Relaxed structures from a DFT study of Al on Si's site next to P on Si's site in HfSiO4 (I41/amd)

They can include metastable forms, forms that only their symmetry keeps from distorting, and reference structures, such as a clean host or a free molecule. Many lattices were held, and may come from another functional. Learned potentials proposed many of the starting structures, and made any amorphous part.

A supercell with the defect (1 Al, 30 Hf, 120 O, 1 P and 28 Si atoms, charge +1, net moment 1 μB), relaxed in HSE06:
180
Lattice="9.8718 3.2906 8.9562 3.2906 -9.8718 -8.9562 -3.2906 9.8718 -8.9562" pbc="T T T"
O 0 0.431 -16.782
Si -0.005 1.645 -15.69
O 1.212 -1.642 -15.27
O 1.21 1.643 -14.606
Hf 3.283 1.667 -14.182
O 3.293 -0.404 -13.773
O -0.001 3.726 -13.104
Si 3.295 -1.607 -12.687
Hf -0.003 1.647 -12.701
O 2.086 -4.939 -12.306
O 2.072 1.654 -12.279
O 4.497 1.652 -12.273
O 2.08 -1.629 -11.619
O 4.508 -1.627 -11.611
Si 3.291 -4.927 -11.209
Si 3.279 1.651 -11.192
Hf 0.006 4.934 -11.198
O -0.001 0.423 -10.796
O 6.582 0.432 -10.783
O -0.005 2.857 -10.79
O 6.564 2.85 -10.778
O 3.291 -6.127 -10.112
O 3.294 -3.711 -10.131
O 3.292 0.436 -10.113
O 3.286 2.861 -10.11
Hf 3.289 -8.171 -9.72
Hf 3.294 -1.641 -9.706
Si -0.002 1.637 -9.721
Si 6.582 1.641 -9.695
Hf 3.291 4.941 -9.705
O 1.22 -1.68 -9.325
O 5.37 -1.64 -9.29
O -1.22 4.944 -9.298
O 1.21 4.938 -9.297
O 5.36 4.934 -9.277
O 5.371 -4.925 -8.614
O 1.213 1.632 -8.635
O 5.371 1.638 -8.61
O 7.812 1.645 -8.631
O -1.232 8.237 -8.636
Hf 3.293 -4.922 -8.206
Si 6.588 -1.64 -8.215
Hf 3.293 1.654 -8.212
Si -0.003 4.932 -8.217
Si 6.568 4.928 -8.191
O 3.288 -7 -7.799
O 3.29 -2.848 -7.798
O 3.264 -0.421 -7.784
O 3.288 3.723 -7.798
O 3.285 6.154 -7.795
O 6.592 -2.852 -7.131
O 6.588 -0.427 -7.134
O -0.004 3.726 -7.134
O 6.561 3.712 -7.114
O 6.562 6.143 -7.113
O -0.003 6.168 -7.145
Hf -0.001 1.588 -6.779
Hf 6.585 -4.925 -6.709
Si 3.29 -1.64 -6.708
Hf 6.566 1.643 -6.706
Si 3.288 4.937 -6.719
Hf 0.011 8.261 -6.728
O 2.077 -4.926 -6.304
O 4.506 -4.921 -6.301
O 4.481 1.639 -6.303
O 8.662 1.642 -6.311
O 2.042 1.691 -6.276
O 2.078 8.236 -6.302
O 4.507 8.23 -6.303
O 8.669 -1.634 -5.651
O 2.082 -1.66 -5.611
O 4.509 -1.639 -5.632
O 2.065 4.934 -5.644
O 4.494 4.935 -5.628
O 8.654 4.926 -5.649
Hf 0.001 5.047 -5.262
Si 3.29 -4.927 -5.223
Hf 6.593 -1.642 -5.235
Si 3.277 1.649 -5.21
Si 9.873 1.645 -5.224
Hf 6.576 4.93 -5.221
Si 3.294 8.233 -5.222
O 0 0.353 -4.951
O 6.582 -6.138 -4.809
O 6.591 -3.713 -4.814
O 6.575 0.431 -4.819
O -0.001 2.885 -4.84
O 6.571 2.853 -4.814
O 6.584 7.013 -4.814
O 0.004 7.056 -4.824
O 9.882 0.427 -4.152
O 9.872 2.86 -4.153
O 3.285 -3.714 -4.137
O 9.881 -3.718 -4.14
O 3.269 0.424 -4.143
O 3.281 2.862 -4.132
O 3.285 7.016 -4.144
O 3.299 9.447 -4.138
Si 6.585 -4.925 -3.727
Hf 9.87 -1.652 -3.733
Hf 3.337 -1.639 -3.717
Al -0.001 1.49 -3.684
Si 6.575 1.641 -3.731
Hf 3.295 4.936 -3.727
Si 6.583 8.226 -3.737
O 5.375 -1.646 -3.322
O 7.798 -1.641 -3.326
O 1.207 4.936 -3.344
O 5.368 4.934 -3.318
O 7.795 4.928 -3.324
O 1.177 -1.635 -3.236
O 5.364 -4.926 -2.654
O 7.797 1.642 -2.664
O 5.371 8.219 -2.651
O 7.792 -4.933 -2.645
O 5.369 1.637 -2.646
O 7.793 8.221 -2.65
O 1.261 1.63 -2.55
Hf 9.871 1.637 -2.26
Hf 9.883 -4.933 -2.204
Si 6.591 -1.645 -2.238
Hf 3.277 1.654 -2.206
Si 6.584 4.921 -2.242
Hf 3.29 8.226 -2.241
O 3.29 -2.856 -1.828
O 9.87 -2.857 -1.825
O 3.308 -0.435 -1.826
O 9.881 -0.44 -1.84
O 3.293 3.735 -1.82
O 3.288 6.156 -1.826
O 6.582 10.331 -1.252
O 6.581 -2.856 -1.157
O 6.582 -0.433 -1.156
O 6.581 3.717 -1.153
O 6.585 6.139 -1.161
Hf 6.579 1.639 -0.752
Hf 6.584 8.179 -0.768
Si 3.29 -1.644 -0.744
Si 9.875 -1.645 -0.747
Si 3.291 4.946 -0.74
O 8.655 1.607 -0.369
O 11.084 -4.941 -0.287
O 2.078 1.655 -0.29
O 4.513 1.659 -0.318
O 4.512 8.233 -0.341
O 4.497 -1.638 0.343
O 8.66 -1.646 0.335
O 11.087 -1.647 0.336
O 4.51 4.945 0.338
O 8.656 4.921 0.322
Hf 6.586 -1.643 0.748
Si 9.873 1.6 0.694
Hf 6.576 4.928 0.75
Si 3.302 1.663 0.762
Hf 6.578 11.524 0.789
O 6.584 7.013 1.143
O 6.585 9.442 1.119
O 6.585 0.434 1.165
O 6.612 2.863 1.178
O 9.873 2.823 1.75
O 3.303 0.445 1.837
O 9.873 0.414 1.807
O 3.307 2.874 1.844
Hf 9.873 -1.665 2.239
Si 6.586 8.233 2.218
Si 6.586 1.643 2.252
O 5.388 4.931 2.652
O 7.827 4.978 2.679
O 7.795 1.627 3.348
O 5.37 1.652 3.333
O 7.805 8.234 3.296
Hf 9.873 1.636 3.637
Si 6.592 4.937 3.745
O 9.873 -0.42 4.154
O 6.601 3.715 4.816
Hf 6.538 1.65 5.242
O 8.696 1.655 5.721
O 8.608 4.921 6.407
P 9.872 1.64 6.714
O 9.871 2.805 7.724
